Computed values

crystal & space group & method & remark & density [g/cm³] & measured \\
\hline
CePt2Ge2 & P4/nmm & r2SCAN meta-GGA & - & 11.7 & - \\
TiVC & I-42d & r2SCAN meta-GGA & - & 5.11 & - \\
tetragonal Sr₂Mg₄SnGe₃ & P4̄m2 & r2SCAN meta-GGA & - & 4.14 & - \\
tetragonal RbIn(PO₄)(OH) & P4₃2₁2 & r2SCAN meta-GGA & - & 4.16 & RbIn(PO4)(OH) (tetragonal): density = 4.2 g/cm³ (calculated from X-ray cell) \\
rhombohedral Sr₂Ni₂Zn & R3̄m & r²SCAN+rVV10 & elastically unstable & 4.45 & - \\
orthorhombic CaBiGaO₄ & Cmcm & r2SCAN meta-GGA & - & 6.17 & - \\
orthorhombic indium tungstate (In₂W₃O₁₂) & Pbcn & r2SCAN meta-GGA & - & 5.07 & - \\
BaLa2Ni & R3m & r2SCAN meta-GGA & elastically unstable & 5.08 & - \\
tetragonal CaAu₂F₁₂ & P4̄m2 & r²SCAN+rVV10 & - & 4.70 & - \\
hexagonal Hf₆Sb₂As & P6̄2m & r2SCAN meta-GGA & - & 12.3 & - \\
tetragonal EuPd₂Bi₂ & P4/nmm & r²SCAN+rVV10 & - & 10.6 & - \\
tetragonal V₂ZnAl & P4/mmm & r2SCAN meta-GGA & elastically unstable & 5.68 & - \\
tetragonal Ba₂Au₄InAl₃ & P4̄m2 & r2SCAN meta-GGA & - & 8.86 & - \\
trigonal V₂WSe₄S₂ & P3m1 & r²SCAN+rVV10 & - & 6.08 & - \\
orthorhombic C₁₀H₁₀AgBF₄N₄S & P2₁2₁2 & r²SCAN+rVV10 & - & 2.15 & - \\
Ca2Au4SnGe3 & P-4m2 & r2SCAN meta-GGA & - & 9.35 & - \\